Simulation summary

[PBEsol] Sn_1 on Ru(10-10) (remark: the same calculation in r2SCAN+rVV10 missed its lab check on metal adatoms): adatom adsorption energy E_ads (gas-phase atom as zero, negative if bound) = -5.475 eV